DFT results

We ran r2SCAN+rVV10 on RbY6C2Br12 in P-1, no. 2 and found that its effective mass of holes at an angle of 9° to [1−10] is 3.3 m_e and its effective mass of holes at an angle of 8° to [110] is 9.6 m_e. We ran DFT (r2SCAN) on BaRuO4F in P-1, no. 2 and found that its hole effective mass mh* at 2° from [010] is 13 m_e and its hole mass 10° off the a-axis is 19 m_e. When MgNi2O4 in C2/m, no. 12 is calculated with r2SCAN+U, the hole effective mass along [010] is 1.8 m_e, the m* of holes at 3° from the normal to (100) is 1.8 m_e and the mh at 3° to [001] is 3.2 m_e. We ran DFT (r2SCAN) on CrON in C2/m and found that its m* of holes at 6° from the normal to (100) is 0.27 m_e, its hole effective mass along [010] is 2.0 m_e and its mh at 6° to [001] is 2.3 m_e. We ran r2SCAN+U+rVV10 on Cs2Hg2NiBr8 in C2/m, no. 12 and found that its hole effective mass along [010] is 2.1 m_e and its m* of holes at 12° from the normal to (100) is 26 m_e.